Computed values

Compound  Symmetry  System  Functional  Average outward relaxation of the first-neighbor shell around the defect [Å]  Maximum host-atom displacement [Å]
Ba₂ScBiO₆  R3̄, No. 148  neutral O vacancy, simulation box of 30 atoms  GGA-PBEsol  -0.027  0.460